First-principles data

With optB88-vdW//rev-vdW-DF2, we obtain for BHCl adsorbed on Rh(111) (remark: the same calculation in rev-vdW-DF2 missed its lab check) a formation energy referenced to gas-phase BH$_{3}$, HCl and H$_{2}$ of -2.38 eV.
With r²SCAN+rVV10, we obtain for one Cd atom on free-standing graphene with a Stone-Wales defect (at the preferred binding site) (remark: the atom heals the defect) a magnitude of z relative to the sheet midplane of 3.35 Å, a Bader charge of Cd of 0.03 e, a Hirshfeld magnetic moment of Cd of 0.00 μ_B, a total spin magnetic moment of 0 μ_B and a shortest Cd-C distance of 3.63 Å.
Calculations on the gas-phase reaction AlH(CH3)F → Al(CH3) + HF with PBE0-D3(BJ) (remark: not checked against measurements) yield a 298 K enthalpy of reaction of 290.2 kJ/mol and a ΔS$_{rxn}$ (298 K, 1 bar) of 115 J/(mol K).
With r²SCAN+rVV10, we obtain for an unsupported (011) nanosheet comprising 8 cationic layers of orthorhombic Pca21-Hf$_{0.5}$Zr$_{0.5}$O$_{2}$ (polar axis: c, ordering: alternate Hf/Zr planes, surface substitution: O → NH, count on each face: 3 per 37 Å² cell) (remark: not checked against measurements; it may have no barrier to the lower form; only metastable) an interlayer relaxation between cation layers 7 and 8 relative to the bulk (numbered from the positive polar surface) of -11.2 %.
With r²SCAN, we obtain for an O atom (bonded to 2 In and 1 Zn; 3.38 Å from the defect) at interstitial H (charge -1; as H on metal; nearest metals Zn at 1.7 Å, Zn at 1.8 Å, Zn at 3.5 Å, Ga at 3.6 Å and In at 3.7 Å) in InGaZnO$_{4}$ in a low-density amorphous state at 5.24 g/cm³ (remark: not checked against measurements; a learned potential made the glass; usually not the lowest form at this charge; includes a lasting rearrangement of the glass; without the cell's charged background, about 0.2 eV higher per unit of positive charge; with the core hole its sign may differ) an initial-state ΔBE(O 1s) vs. the O mean in the defect-free film of -0.71 eV and an initial-state O 1s core-level binding energy shift relative to the same atom in the defect-free structure of -0.39 eV.
With LAK + Boltzmann transport with a constant mean free path, we obtain for rock-salt LuS (space group Fm-3m) (r2SCAN structure) (remark: not checked against measurements) an orbital MR (B ⊥ I, Bλ = 100 T nm, three-axis average) of 0.54 %, an orbital MR (B ⊥ I, Bλ = 1000 T nm, three-axis average) of 10 %, a three-axis-averaged longitudinal orbital magnetoresistance at Bλ = 100 T·nm of 0.26 % and a three-axis-averaged longitudinal orbital magnetoresistance at Bλ = 1000 T·nm of 2.3 %.
Calculations on PdAsS (space group P2$_{1}$3) (relaxed using the r2SCAN functional) with r²SCAN yield a Sharvin conductance per unit area through the (001) plane of 0.331 ×10¹⁵ S/m², a Sharvin conductance per unit area through the (110) plane of 0.346 ×10¹⁵ S/m² and a Sharvin conductance per unit area through the (111) plane of 0.363 ×10¹⁵ S/m².
Calculations on an In atom (bonded to 6 O; 3.77 Å from the defect) at interstitial H (charge -1; as a hydroxyl; nearest metals In at 2.6 Å, In at 2.7 Å, In at 2.7 Å, Zn at 2.9 Å and Zn at 3.1 Å) in non-crystalline In-Zn oxide of metal composition In:Zn = 1:1 with r²SCAN (remark: not checked against measurements; a learned potential made the glass; metals trap two of the electrons, and in HSE06 such forms are almost never as stable as charge +1; includes a lasting rearrangement of the glass; without the cell's charged background, about 0.2 eV higher per unit of positive charge; with the core hole its sign may differ) yield an initial-state ΔBE(In 1s) vs. the In mean in the defect-free film of 0.04 eV and an initial-state In 1s core-level binding energy shift relative to the same atom in the defect-free structure of -0.09 eV.
Calculations on the gas-phase dissociation MoCl5(NMe3) → MoCl4(NMe3) + Cl with r²SCAN-D4//ωB97X-D3(BJ) (remark: not checked against measurements) yield a bond dissociation energy at 0 K of 1.86 eV.
Calculations on an isolated neutral F–Br atom pair (ΔE = E$_{pair}$ − ΣE_atom, lowest electronic state identified) with scalar-relativistic Hartree-Fock (remark: not checked against measurements) yield a two-body interaction energy at 0.45 Å separation of 881.4 eV, a two-body interaction energy at 0.5 Å separation of 652.6 eV, a two-body interaction energy at 0.6 Å separation of 381.3 eV, a two-body interaction energy at 0.7 Å separation of 226.9 eV, a two-body interaction energy at 0.8 Å separation of 131.7 eV and a two-body interaction energy at 0.9 Å separation of 75.17 eV.
With r²SCAN+rVV10, we obtain for an N atom (in C4H14N3Zr; bonded to 2 C and Zr; one of 2 alike) of the adsorbed product of the step N-Zr(NMe2)3* + NH3 → N-Zr(NH2)(NMe2)2* + HNMe2 (earlier: Zr(NMe2)4 binds at N-H and loses NMe2 as HNMe2) on β-Si$_{3}$N$_{4}$(0001) surface with 6.0 NH$_{2}$ and 6.0 NH groups per nm² (surface concentration Γ = 0.67 nm⁻²) (remark: the product may have lower forms) a length of the shortest nitrogen–carbon bond of 1.44 Å, a largest bonded N–C distance of 1.45 Å, a length of the N–Zr bond of 2.06 Å and a height above the topmost non-hydrogen atom of the adsorbate-free surface of 3.0 Å.
With r²SCAN, we obtain for $\mathrm{Ge_{Hf}}$ in zircon-type hafnium silicate (defect charge of 0) (remark: such values missed their lab check) an initial-state contribution to the O 1s XPS binding-energy shift from the pristine crystal, averaged over 2 atoms 1.9 Å from the defect centre of 0.62 eV, an average initial-state O 1s core-level shift (CLS, binding-energy scale) from pristine bulk for 2 atoms in the shell 2.0 Å from the defect center, lower in value of the shell's 2 environments of 0.43 eV, an O 1s BE(defective) − BE(pristine), initial state only, 2-atom mean for the higher-valued of 2 kinds of site at 2.0 Å from the defect centre of 0.49 eV and an initial-state contribution to the O 1s XPS binding-energy shift from the pristine crystal, averaged over 2 atoms 2.7 Å from the defect centre of -0.71 eV.